## Ca2BiAlO6 (P2_1/c)
HSE results
theoretical minimum direct energy gap: 3.43 eV
theoretical band gap including spin-orbit coupling: 3.33 eV

## NbP (I41md), (112) surface
r²SCAN results
E_surf: 2.21 J/m^2

## KSc20Se30 (P2/m)
r²SCAN results
rigidity modulus: 15 GPa
Young's modulus of elasticity: 36 GPa

## GaCrO3 (C2/m)
r²SCAN results
heat of formation: -2.25 eV/atom

## Fr2PbO2 (P-1)
r²SCAN results
ρ_calc: 7.41 g/cc
energy relative to competing phases: -16 meV per atom

## AlV2O4 (Fd-3m)
r²SCAN results
rigidity modulus: 92 GPa
Young's modulus of elasticity: 241 GPa

## Ni3IrPt2 (P3m1)
r²SCAN results
bulk modulus: 239 GPa

## Ca2MgCdS4 (P4/mmm)
r2SCAN+rVV10 results
heat of formation: -1.80 eV/atom

## BaLa2Si28N40 (P1)
r²SCAN results
bulk modulus: 165 GPa

## BaTa2O6 (P-31m), (0001) surface
r²SCAN results
E_surf: 0.72 J/m^2

## ZrCo2Si2 (Pbcm)
r2SCAN, from the Fermi surface results
mean intraband plasma frequency: 2.69 eV

## Na2BaCuGaSi3 (Pmn2_1), temperature: 300, carriers: electrons, doping: 19
r2SCAN's bands with HSE06's correction to the gap (with spin-orbit coupling) results
theoretical band gap including spin-orbit coupling: 0.76 eV

## Nd2Ni2In (I41/amd), (110) surface, no spin
r²SCAN results
E_surf: 1.08 J/m^2

## (0001) CdRhO3 surface (R-3), slab: large
r²SCAN results
r²SCAN ΔE_ads(O): 3.46 eV

## Y5SnTe4 (I4/m)
r2SCAN+rVV10 results
ρ_calc: 6.10 g/cc
energy relative to competing phases: 4 meV per atom
cohesive energy per atom: 5.00 eV/atom
electronic density of states at the Fermi level N(E_F): 0.44 per eV per atom

## LiBa2AlSi2 (P-4m2)
r2SCAN+rVV10 results
ρ_calc: 3.93 g/cc
energy relative to competing phases: 25 meV per atom
cohesive energy per atom: 3.71 eV/atom
electronic density of states at the Fermi level N(E_F): 0.13 per eV per atom

## CsNaAl2Te2S2 (P-1)
r2SCAN+rVV10 results
magnetic moment per atom: 0.00 Bohr magnetons per atom

## Rh5Zn2In5 (Pmn21)
r2SCAN+rVV10 results
theoretical band gap E_g: 0.00 eV

## CaIn2S4 (Fddd), cadmium dopant on an indium site (Cd_In)
r2SCAN+rVV10, against HSE06's band edges results
donor ionization energy ΔE_D from the conduction band edge: 2.28 eV
acceptor ionisation energy (E_A − E_V): 0.87 eV
min(E_T − E_V, E_C − E_T) for the deepest defect level: 0.87 eV
acceptor-related emission peak energy: 1.58 eV
classical capture barrier height in the configuration coordinate diagram: 0.69 eV

## Zn2InGaO5 (R3m)
r2SCANh results
magnetic moment per atom: 0.00 Bohr magnetons per atom

## AgTiF7 (P2/c)
r2SCAN+rVV10 results
heat of formation: -2.50 eV/atom

## Mg10(CN2)9BrCl (P-3m1)
HSE results
theoretical band gap E_g: 3.33 eV

## Hf2VSi2 (P4/mbm), (111) surface
r²SCAN results
E_surf: 2.25 J/m^2

## Sb2Se3 (P2_1/m)
r2SCAN+rVV10 results
ρ_calc: 5.58 g/cc
energy relative to competing phases: 23 meV per atom
cohesive energy per atom: 3.01 eV/atom
experimental value: Sb2Se3 (Pnma): density 5.81 g/cm³ (300 K), cohesive energy 2.82 eV per atom (heats of formation)

## Li3Ga2N3 (P3m1), (0001) surface
r²SCAN results
remark: may be polar
E_surf: 0.81 J/m^2

## (211) Zn2SnSiAs4 surface (I-4)
r²SCAN results
E_surf: 0.80 J/m^2

## TaZnGa2 (P4/mmm), (111) surface
GGA-PBEsol results
WF: 4.56 eV

## (100) Tl2InAlP4 surface (I-4)
r2SCAN+rVV10 results
E_surf: 0.74 J/m^2

## Ta32Se5S8 (C2/m)
r2SCAN+rVV10 results
ω_p,min over all directions: 1.70 eV
max. eigenvalue of the ω_p tensor: 2.93 eV
plasma frequency ω_p along a: 1.71 eV
plasma energy along the b direction: 2.93 eV
plasma frequency along the c axis: 1.98 eV
root-mean-square band velocity at E_F: 2.84 10⁵ m/s

## (031) RbKCuVTe4 surface (P2/c)
r2SCAN+rVV10 results
E_surf: 0.26 J/m^2

## Ni2Cu49Ge6 (R-3)
r²SCAN results
average volume per atom: 11.7 Å³/atom

## (100) BaCa(O2)2 surface (P2_1/c)
r²SCAN results
E_surf: 0.47 J/m^2